{"formula": "trigonal Sr₂Ag₃In₆", "sg": "P31m, trigonal", "case": "neutral hydrogen at an interstitial site, 33 atoms per supercell", "xc": "PBEsol", "DOS near EF (about ±0.4 eV) [states/eV per atom]": 0.404}
{"formula": "tetragonal CrZn₆", "sg": "I4/mmm, tetragonal", "case": "nickel substituting for zinc (site 1 of 2), 1/24 substitution", "xc": "PBEsol", "DOS near EF (about ±0.4 eV) [states/eV per atom]": 0.482, "spin polarisation of the electronic states near the Fermi level [%]": -8.62, "M_tot per cell [μ_B]": 2.373, "max. atomic spin moment ms [μ_B]": 2.147}